The C–Na complex (C_O–Na_i) in alpha-quartz SiO2 in P3221 (charge -1, atom: Na with 5 O at 2.14 to 2.61 Å and 1 Si at 2.74 Å, part of the defect) was studied in r2SCAN ΔSCF (remark: such values missed their lab check, which had only other elements), where its Na 1s XPS chemical shift vs. interstitial Na (q = +1) equals -2.60 eV, its initial-state term of ΔEB(Na 1s) (reference: interstitial Na, defect charge +1) equals -2.52 eV and its final-state relaxation contribution to the Na 1s BE shift (reference: Na interstitial at charge +1) equals -0.08 eV.
Within PBEsol ΔSCF on r2SCAN geometries, the Al–Na complex (Al_Zn–Na_Zn) in ZnO (charge 0, atom: Na with 4 O at 2.16 to 2.23 Å, part of the defect) (remark: such values missed their lab check, which had only other elements) is found to have a Na 1s core-level binding energy shift relative to substitutional Na on the Zn site in charge state -1 of 0.54 eV.